CuPN2 (I-42d), Nb substituting for Cu, 1 in 10 / DD-r2SCANH / theoretical largest energy gap near the Fermi level: 1.134 eV / theoretical HOMO-LUMO energy gap ΔE_HL: 1.121 eV / total spin moment per cell: 4 μB / maximum spin magnetic moment on a single atom: 1.775 μB
Al6Ge5 (aluminum germanide) (R-3c, No. 167) / r²SCAN / theoretical largest energy gap near the Fermi level: 0.681 eV / theoretical HOMO-LUMO energy gap ΔE_HL: 0.681 eV